Q: What does LDA give for Hf3VO8 (Immm)?
A: The theoretical band gap is 0.0 eV.

Task: estimate the r2SCAN+rVV10 result for Mn2Fe2Ni (I4mm) (+1% uniaxial strain along [001]).
Answer: theoretical band gap 0.0 eV